| Compound | Space group | Functional | Total DOS at the Fermi energy calculated with SOC [per eV per atom] |
|---|---|---|---|
| TiSnS2 | R-3m | r²SCAN | 0.57 |